## Ca2RuRh3Si4 in P-4m2
DFT-PBEsol results
electronic density of states near the Fermi level (within about 0.4 eV): 0.386 states/eV per atom

## Sc2Zr2Ag in I4/mmm, neutral Ag vacancy, 25-atom cell
DFT-HSE06 results
electronic density of states near the Fermi level (within about 0.4 eV): 1.071 states/eV per atom

## HfNb11 in Cmmm, (010) surface, 7.0 Å film
DFT-PBEsol results
surface energy γ: 2.35 J/m^2

## NbNiSn in P6_3/mmc, Zn incorporated on the Sn sublattice (ZnSn), substituted fraction x = 1/12
DFT-PBEsol results
electronic density of states near the Fermi level (within about 0.4 eV): 0.833 states/eV per atom

## Sr2RhAuC in P4/mmm
PET-OMat-S (machine-learned potential) results
cell volume per atom: 23.5 Å³ per atom

## FeSeS in P21/c
TASK results
directionally averaged hole effective mass (harmonic mean): 0.762 mₑ

## Ba2HfZrSn4O14 in C2
DFT-HSE06 results
density ρ: 5.774 g cm⁻³
average nearest-neighbour interatomic distance: 2.005 Å
cell parameter a: 11.91 Å
lattice constant b: 9.139 Å
c-axis length: 7.599 Å
β angle of the conventional unit cell: 120.2 deg

## FePt2Ni in P4/mmm, Cd incorporated on the Ni sublattice (CdNi), substituted fraction x = 1/8
DFT-HSE06 results
electronic density of states near the Fermi level (within about 0.4 eV): 0.286 states/eV per atom
degree of spin polarisation around EF: -40.58 %
largest single-site spin moment (m_max): 3.745 μB

## TaNb2WS8 in R3m, neutral Ta-on-Nb antisite (site 2 of 2), 36-atom cell
r²SCAN+D3(BJ) results
average displacement of first-nearest-neighbor atoms away from the defect site: -0.008 Å
max. displacement of host atoms: 0.010 Å

## Pb7S6Te in R-3m, As incorporated on the Te sublattice (AsTe), substituted fraction x = 1/4
r²SCAN+SOC results
substitution energy E_sub: 1.19 eV

## RbCdInCl6 in P312, neutral H interstitial, 27-atom cell
AM05 results
net spin magnetic moment per cell: 1 μB
largest single-site spin moment (m_max): 0.441 μB

## Sr2SbNO3 in Cmcm
DFT-PBEsol results
formation energy from the elements: -1.87 eV per atom